SbSBr (space group No. 62) by r2SCAN+rVV10 → band gap pressure coefficient -47.9 meV/GPa, theoretical slope of E_g versus the natural logarithm of volume 1.08 eV, theoretical a_V (lowest direct gap) -0.03 eV, bulk modulus under hydrostatic loading 22.6 GPa